MoF6* dissociation to MoF5* + F* at the (110) surface of molybdenum; RPBE//rev-vdW-DF2 (remark: the saddle is mainly another motion than the bond's breaking); energy of the transition state relative to the gas-phase reactant -1.16 eV